Ta5ZrC6(010) surface (space group Cmmm, orthorhombic), slab thickness = 20.1 Å / r2SCAN / density of states within about 0.2 eV of the Fermi level 0.306 states/eV per atom
Heusler AlNi2Hf(110) surface (space group Fm-3m, cubic), slab thickness = 6.4 Å / r2SCAN / density of states within about 0.2 eV of the Fermi level 0.509 states/eV per atom
RhFe2Ti, (110)-oriented slab, approximately 8 Å thick, with Os on the outermost Fe sites / r2SCAN / density of states within about 0.2 eV of the Fermi level 0.654 states/eV per atom / spin polarisation near the Fermi level 16.42 % / largest spin moment on one atom 3.039 μB
CuNi4Pt5(110) surface (space group P4/mmm, tetragonal), slab thickness = 5.7 Å / LDA / density of states within about 0.2 eV of the Fermi level 1.810 states/eV per atom / spin polarisation near the Fermi level -39.26 % / largest spin moment on one atom 0.754 μB
AuSrP(11-20) surface (space group P-6m2, hexagonal), slab thickness = 10.6 Å / PBEsol / density of states within about 0.2 eV of the Fermi level 0.145 states/eV per atom
ZnW2Ti3, (110)-oriented slab, with a thickness of about 9 Å / BLYP / density of states within about 0.2 eV of the Fermi level 1.294 states/eV per atom
Mn6Ge2P(10-10) surface (space group P-62m, hexagonal), slab thickness = 5.5 Å / r²SCAN+rVV10 / density of states within about 0.2 eV of the Fermi level 0.619 states/eV per atom / spin polarisation near the Fermi level -18.18 % / largest spin moment on one atom 3.765 μB
Ni2Co, (0001)-oriented slab, ~12 Å slab cut parallel to {111} of the cubic parent structure, with Cu occupying the outermost Ni sites / LDA / density of states within about 0.2 eV of the Fermi level 1.039 states/eV per atom / spin polarisation near the Fermi level -66.41 % / largest spin moment on one atom 1.627 μB
CaBe2Ge2-type Pd2SrSb2(100) surface, slab thickness = 11.6 Å / r²SCAN+SOC / density of states within about 0.2 eV of the Fermi level 0.463 states/eV per atom
Mg5Pt6Al (space group Immm), (001) surface, 6.2 Å film / r²SCAN+SOC / density of states within about 0.2 eV of the Fermi level 0.409 states/eV per atom
Mo2V(010) surface (space group P2_1/m, monoclinic), slab thickness = 10.9 Å / r2SCAN / density of states within about 0.2 eV of the Fermi level 0.827 states/eV per atom
Ti5Se4(110) surface (space group I4/m, tetragonal), slab thickness = 20.3 Å / PBEsol / density of states within about 0.2 eV of the Fermi level 0.672 states/eV per atom
PdSr2(100) surface (space group I4/mcm, tetragonal), slab thickness = 7.4 Å / r2SCAN / density of states within about 0.2 eV of the Fermi level 0.475 states/eV per atom
SnTaZrSe6 (space group Cm, monoclinic), two-dimensional structure, 2 layers thick / TM / density of states within about 0.2 eV of the Fermi level 0.253 states/eV per atom
Ni2CuAl4 (space group R3m), (11-20) surface, 6.9 Å film / PBEsol / density of states within about 0.2 eV of the Fermi level 0.550 states/eV per atom
Zn4Mg5(100) surface (space group I4/mmm, tetragonal), slab thickness = 17.5 Å / PBEsol / density of states within about 0.2 eV of the Fermi level 0.399 states/eV per atom
ZrW4Mo5 (space group P4/mmm), (110) surface, 6.7 Å film / PBEsol (remark: doubtful) / density of states within about 0.2 eV of the Fermi level 1.020 states/eV per atom
PtKF6, (11-20)-oriented slab, approximately 7 Å thick, with Cl on the outermost F sites / TASK (remark: doubtful: the average over energy may be far from the value at the Fermi level itself, and can even change the other way) / density of states within about 0.2 eV of the Fermi level 0.698 states/eV per atom
MgLaCu2, (10-10) film, about 8 Å thick, with Ag for the outermost Cu / HSE06 / density of states within about 0.2 eV of the Fermi level 0.559 states/eV per atom
AgZr2Hf, (110)-oriented slab, approximately 9 Å thick, with Nb on the outermost Zr sites / r2SCAN / density of states within about 0.2 eV of the Fermi level 1.262 states/eV per atom
PtAg3Zn4 (space group P4/mmm) / r2SCAN / density of states within about 0.2 eV of the Fermi level 0.272 states/eV per atom
ZrFe6Ge4(0001) surface (space group R-3m, rhombohedral), slab thickness = 6.6 Å / r²SCAN+rVV10 (remark: not the ground state; doubtful) / density of states within about 0.2 eV of the Fermi level 0.482 states/eV per atom / spin polarisation near the Fermi level -6.35 %
GaAu2MgBa(100) surface (space group I-4m2, tetragonal), slab thickness = 4.4 Å / r2SCAN (remark: doubtful) / density of states within about 0.2 eV of the Fermi level 0.462 states/eV per atom
CaScSe2 (space group R-3m), (10-10) surface, 6.8 Å film / r²SCAN+SOC / density of states within about 0.2 eV of the Fermi level 0.668 states/eV per atom
PdPt5Ge2Si(010) surface (space group Amm2, orthorhombic), slab thickness = 11.4 Å / HSE06 / density of states within about 0.2 eV of the Fermi level 0.223 states/eV per atom
V2NbC2(11-20) surface (space group R-3m, rhombohedral), slab thickness = 6.0 Å / r2SCAN / density of states within about 0.2 eV of the Fermi level 0.783 states/eV per atom
TaAs2(101) surface (space group I4/mmm, tetragonal), slab thickness = 9.5 Å / r²SCAN+SOC (remark: doubtful) / density of states within about 0.2 eV of the Fermi level 0.395 states/eV per atom
YPd3Au4 (space group Immm), (010) surface, 10.3 Å film / PBEsol / density of states within about 0.2 eV of the Fermi level 0.358 states/eV per atom
La2CaTe3(10-10) surface (space group P-3m1, trigonal), slab thickness = 11.7 Å / r²SCAN+SOC / density of states within about 0.2 eV of the Fermi level 0.786 states/eV per atom
SrMg2Cu2Sn2 (space group R-3m), (10-11) surface, 11.5 Å film / optB86b-vdW / density of states within about 0.2 eV of the Fermi level 0.345 states/eV per atom
orthorhombic NbCaO3(001) surface, slab thickness = 5.5 Å / BLYP / density of states within about 0.2 eV of the Fermi level 0.404 states/eV per atom
CuRh5(101) surface (space group P4/mmm, tetragonal), slab thickness = 10.4 Å / r2SCAN / density of states within about 0.2 eV of the Fermi level 1.411 states/eV per atom